## cubic Nb₆InBi (No. 200)
r2SCAN results
crystal density: 9.64 g/cc
energy relative to competing phases: 22 meV atom⁻¹
atomization energy per atom: 5.45 eV/atom
density of states at the Fermi energy: 1.42 per eV per atom